1. SiBr3Cl adsorbed on Si-terminated ZrSi2(021) (axes c < a < b): rev-vdW-DF2 (remark: this method missed its lab check on binding energies) harmonic-oscillator adsorption free energy at 10 Pa, 200 °C 0.82 eV, harmonic-oscillator adsorption free energy at 10 Pa, 300 °C 1.08 eV, harmonic-oscillator adsorption free energy at 10 Pa, 400 °C 1.34 eV